First-principles data

DFT (PBEsol) gives CsAuSe3 [C2/c, no. 15] a shortest Cs–neighbor distance in the first coordination shell of 3.506 Å and a maximum distance from Cs to its first-shell neighbors of 3.817 Å.